DFT results

Formula	Symmetry	Theory	Computed band gap [eV]
Ba2HgO2Cl2	C2/m, no. 12	evGW@r2SCAN	6.3